Computed values

rhombohedral SnPbK2Cl6 (R3) | PBEsol | hole effective mass (harmonic mean over directions) 0.438 m₀ | arithmetic mean of the Voigt and Reuss shear moduli 5.41 GPa | aggregate Young's modulus Y (VRH) 14.96 GPa | C11 30.65 GPa | C12 20.99 GPa